Computed values

the reactant complex of the gas-phase oxidative addition RuCl2(CO)2 + CH3OH → RuH(CH3O)Cl2(CO)2, singlet | PBE0-D3(BJ)//ωB97X-D3(BJ) (remark: not checked against measurements) | H − H(separated reactants) at 298 K: -116.7 kJ mol⁻¹
ScAl in Pm-3m, free-standing 2.87 nm thick (100) film, 17 atomic layers, both faces Al-terminated, 300 K, current along [010], by projection on atomic spheres | r²SCAN | layer-resolved ballistic conductance fraction (layer 1 from the top, Al plane): 1.9 % | layer-resolved ballistic conductance fraction (layer 2 from the top, Sc plane): 11.4 % | layer-resolved ballistic conductance fraction (layer 3 from the top, Al plane): 1.1 % | layer-resolved ballistic conductance fraction (layer 4 from the top, Sc plane): 11.2 % | layer-resolved ballistic conductance fraction (layer 5 from the top, Al plane): 1.1 % | layer-resolved ballistic conductance fraction (layer 6 from the top, Sc plane): 11.5 %
O_i close to the Si(111)–SiO₂ boundary, 0.9 Å into the Si from interface 1, bonded to 2 Si at charge 0 | HISS (remark: one site in one model; shallow levels aren't counted; the defect moves or rebonds away from this site) | stable charge state throughout the Si band gap: 0.00 e
amorphous In-Ga-O with In:Ga = 1:1, O atom (bonded to 2 In and 1 Ga; 2.67 Å from the defect) at an O vacancy holding two H (charge +2; as one H on metal and a hydroxyl; the missing O was bonded to 3 In and 1 Ga; nearest metals In at 2.0 Å, In at 2.2 Å, Ga at 2.4 Å, In at 2.8 Å and In at 3.8 Å) | LAK on r2SCAN geometries (remark: such values missed their lab check; a learned potential made the glass) | oxygen-17 quadrupolar coupling C_Q: 4.61 MHz